First-principles data

Task: estimate the r²SCAN+rVV10 result for a surface O atom (bonded to Si, and to Ti of the adsorbate; 0.3 Å below the adsorbate-free surface's top heavy atom) beside the adsorbed product of the step O-SiMe3* + Ti(OiPr)4 → O-Ti(OiPr)3* + SiMe3(OiPr) (earlier: SiMe3(NMe2) binds at O-H and loses NMe2 as HNMe2) on α-cristobalite SiO2(101) with 4.9 single silanols per nm² (coverage 0.61 per nm²) (remark: the product may have lower forms).
Answer: length of the O–Si bond 1.61 angstrom and distance from surface O to the bonded Ti atom of the adsorbate 1.82 angstrom

Task: estimate the PBEsol on HSE06 geometries result for N on O's site next to interstitial H in HfO2 in Pca21 (charge -1, spin 1/2, on the O site with 3 Hf at a mean 2.10 Å, about C1 symmetry, nucleus: O with 1 H at 2.00 Å and 4 Hf at 2.12 to 2.24 Å, 2.21 Å from the atom with the most spin) (remark: this charge is never the stable one; the electron may be partly the host's own).
Answer: ¹⁷O isotropic hyperfine coupling constant -7.54 MHz, axial component of the ¹⁷O hyperfine tensor, (A∥ − A_iso)/2 -4.95 MHz and N↑ − N↓ in the atom's Voronoi cell 0.076 electrons